crystal; system; method; remark; result
amorphous In-Ga-Zn oxide (In:Ga:Zn = 2:1:3); O atom (bonded to 4 Zn at 1.96 to 2.03 Å), defect-free, quenched sample 4; r²SCAN with semicore states; "such values missed their lab check; a learned potential made the glass"; ¹⁷O quadrupolar coupling constant C_Q 3.50 MHz
amorphous ternary oxide containing gallium and zinc in a mole ratio of 1 to 5; "O atom (bonded to 4 Zn; 3.38 Å from the defect) at interstitial H (charge +1; as a hydroxyl; nearest metals Zn at 2.4 Å, Zn at 2.4 Å, Zn at 2.5 Å, Zn at 2.6 Å and Zn at 2.8 Å)"; HSE06 on r²SCAN geometries; "such values missed their lab check; a learned potential made the glass; includes a lasting rearrangement of the glass; the sign means little, as η is near 1"; ¹⁷O quadrupolar coupling constant C_Q -1.20 MHz
amorphous ternary oxide containing indium and zinc in a mole ratio of 1 to 1; O atom (bonded to 2 In and 2 Zn at 2.00 to 2.24 Å), defect-free, quenched sample 6; r²SCAN with semicore states; "such values missed their lab check; a learned potential made the glass; the sign means little, as η is near 1"; ¹⁷O quadrupolar coupling constant C_Q -2.25 MHz
a-InGaZnO (In:Ga:Zn = 1:4:1); "O atom (neighbours Ga at 1.88 Å (which has 4 O), Ga at 1.93 Å (4 O), In at 2.31 Å (6 O); 2.22 Å from the defect) at an O vacancy (charge +2; the missing O was bonded to 1 Ga and 2 Zn; nearest metals Ga at 2.2 Å, Zn at 2.4 Å, Zn at 2.6 Å, Ga at 3.2 Å and Ga at 3.5 Å)"; HSE06 on r²SCAN geometries; "such values missed their lab check; a learned potential made the glass; includes a lasting rearrangement of the glass"; "¹⁷O quadrupolar coupling constant C_Q -5.37 MHz; electric-field-gradient (EFG) asymmetry η 0.83"
amorphous Ga-Zn oxide (Ga:Zn = 2:1); "O atom (bonded to 3 Ga; 2.63 Å from the defect) at an O vacancy (charge +2; the missing O was bonded to 2 Ga and 1 Zn; nearest metals Ga at 2.0 Å, Ga at 2.4 Å, Zn at 2.9 Å, Ga at 3.0 Å and Zn at 3.7 Å)"; HSE06 on r²SCAN geometries; "such values missed their lab check; a learned potential made the glass; includes a lasting rearrangement of the glass"; ¹⁷O quadrupolar coupling constant C_Q 6.15 MHz
amorphous In-Zn oxide (In:Zn = 1:3); "O atom (bonded to 1 In and 3 Zn; 3.36 Å from the defect) at interstitial H (charge +1; as a hydroxyl; nearest metals Zn at 2.4 Å, Zn at 2.4 Å, Zn at 2.6 Å, In at 2.6 Å and In at 2.9 Å)"; LAK on r²SCAN geometries; "such values missed their lab check; a learned potential made the glass"; ¹⁷O quadrupolar coupling constant C_Q -1.33 MHz
a-InGaZnO4 obtained at a quenching rate of 3 K ps⁻¹; "O atom (bonded to 2 Ga and 1 Zn; 2.33 Å from the defect) at an O vacancy with one H 4.4 Å away (charge +1; as H on metal; the missing O was bonded to 2 Ga and 1 Zn; the metals nearest to the vacant site are Ga at 1.8 Å, Ga at 2.0 Å, Zn at 2.7 Å, Zn at 2.9 Å and Zn at 3.2 Å)"; LAK on r²SCAN geometries; "such values missed their lab check; a learned potential made the glass; the sign means little, as η is near 1"; ¹⁷O quadrupolar coupling constant C_Q -5.12 MHz
a-InGaZnO (In:Ga:Zn = 1:1:2); "O atom (bonded to 1 In, 1 Ga and 1 Zn; to 1 In, 1 Ga and 2 Zn without the defect; 3.36 Å from the defect) at interstitial H (charge -1; as H on metal; nearest metals Zn at 1.6 Å, Ga at 1.8 Å, Zn at 2.9 Å, Ga at 3.0 Å and Ga at 3.3 Å)"; HSE06 on r²SCAN geometries; "such values missed their lab check; a learned potential made the glass; usually not the lowest form at this charge; includes a lasting rearrangement of the glass"; ¹⁷O quadrupolar coupling constant C_Q 4.30 MHz